First-principles data

Within DFT-HSE06, orthorhombic Sc<sub>2</sub>CoAs in Amm2 is found to have an energy of formation of -0.8 eV/atom.
Within optB88-vdW, rhombohedral InSnSe in R-3m is found to have an energy of formation of -0.3 eV/atom.
rhombohedral Ga<sub>7</sub>As<sub>6</sub>Sb in R3m was studied in PET-OMat-S (machine-learned potential), where its energy of formation equals -0.3 eV/atom.
Within BEEF-vdW, Ti2Al3Co3 in R-3m is found to have an energy of formation of -0.3 eV/atom.
monoclinic AuCrTe<sub>2</sub> in Cm was studied in DFT-PBEsol (remark: not the ground state; doubtful: it includes the strain energy of another functional's geometry), where its energy of formation equals 0.1 eV/atom.
Within WC, hexagonal Hf<sub>4</sub>AuHgC<sub>2</sub> in P-6m2 (remark: doubtful: it includes the strain energy of another functional's geometry) is found to have an energy of formation of -0.8 eV/atom.
tetragonal Ti<sub>10</sub>FeCo in I4/mmm was studied in DFT-r2SCAN, where its energy of formation equals 0.0 eV/atom.
Within r²SCAN+rVV10, Ru3Ir2Cu2 in R-3m (remark: doubtful: it includes the strain energy of another functional's geometry) is found to have an energy of formation of 0.1 eV/atom.
monoclinic Pb<sub>2</sub>GeTe<sub>4</sub> in P2<sub>1</sub>/m was studied in DFT (LDA) (remark: doubtful: it includes the strain energy of another functional's geometry), where its energy of formation equals -0.1 eV/atom.
Within DFT-r2SCAN, monoclinic Cs<sub>4</sub>HClBr<sub>2</sub> in P2/m is found to have an energy of formation of -1.7 eV/atom.
trigonal Ga<sub>3</sub>AlTeSe<sub>3</sub> in P3m1 was studied in r²SCAN+D3(BJ), where its energy of formation equals -0.6 eV/atom.
orthorhombic Hf<sub>5</sub>C<sub>4</sub>As in Immm was studied in DFT-r2SCAN, where its energy of formation equals -1.0 eV/atom.
Sc2GeTe4 in Fd-3m was studied in GAM, where its energy of formation equals -0.5 eV/atom.
Within MS2, trigonal GeSn<sub>8</sub>C<sub>3</sub> in P3m1 (remark: doubtful: it includes the strain energy of another functional's geometry) is found to have an energy of formation of 0.6 eV/atom.
monoclinic PbZrSn<sub>2</sub>O<sub>7</sub> in P2<sub>1</sub>/m was studied in MACE-MPA-0 (machine-learned potential), where its energy of formation equals -2.1 eV/atom.
Within DFT-PBEsol, orthorhombic Co<sub>5</sub>Al<sub>2</sub>In in Cmmm is found to have an energy of formation of -0.2 eV/atom.
Within DFT-r2SCAN, trigonal Hg<sub>3</sub>Zn<sub>5</sub>S<sub>7</sub>Se in P3m1 is found to have an energy of formation of -0.6 eV/atom.
tetragonal Pb<sub>2</sub>HgS<sub>3</sub> in I4/mmm was studied in DFT-HSE06 (remark: doubtful: it includes the strain energy of another functional's geometry), where its energy of formation equals -0.4 eV/atom.
triclinic CaLa<sub>3</sub>Au<sub>2</sub>Si<sub>2</sub> in P1 was studied in BLYP (remark: doubtful: it includes the strain energy of another functional's geometry), where its energy of formation equals -0.7 eV/atom.
monoclinic Ca<sub>2</sub>RuTaO<sub>6</sub> in C2/m was studied in MACE-MPA-0 (machine-learned potential), where its energy of formation equals -2.6 eV/atom.
Within DFT-HSE06, monoclinic Co<sub>2</sub>Rh<sub>3</sub>Pt<sub>2</sub> in C2/m is found to have an energy of formation of -0.3 eV/atom.
Within DFT (LDA), monoclinic ZrTaW<sub>2</sub>C<sub>4</sub> in C2/m (remark: doubtful: it includes the strain energy of another functional's geometry) is found to have an energy of formation of -0.4 eV/atom.
tetragonal La<sub>2</sub>BiO<sub>2</sub> in I4/mmm was studied in DFT-PBEsol, where its energy of formation equals -2.8 eV/atom.
orthorhombic Nb<sub>2</sub>Cu<sub>5</sub>Al in Pmmm was studied in DFT-PBEsol, where its energy of formation equals 0.2 eV/atom.
Na4Ga4As3P in P1 was studied in DFT-r2SCAN, where its energy of formation equals -0.5 eV/atom.
trigonal Ba<sub>2</sub>CaSe<sub>3</sub> in P-3m1 was studied in SevenNet-0+D3(BJ) (machine-learned potential), where its energy of formation equals -2.1 eV/atom.
Within SevenNet-0 (machine-learned potential), rhombohedral ZnInAsSe in R3m is found to have an energy of formation of -0.4 eV/atom.
Within OFR2, TiNbInC in P-3m1 is found to have an energy of formation of -0.7 eV/atom.
Within DFT-r2SCAN, rhombohedral Ir<sub>3</sub>GaB in R-3m is found to have an energy of formation of -0.3 eV/atom.
tetragonal Ca<sub>2</sub>MgAg<sub>4</sub>Ga<sub>3</sub> in P-4m2 was studied in rMS-RPBEl (remark: doubtful: it includes the strain energy of another functional's geometry), where its energy of formation equals -0.3 eV/atom.
LaPd2Zn2 in I4/mmm was studied in MACE-MPA-0 (machine-learned potential), where its energy of formation equals -0.7 eV/atom.
KAcFeH6 in P3m1 was studied in DFT-r2SCAN, where its energy of formation equals -0.4 eV/atom.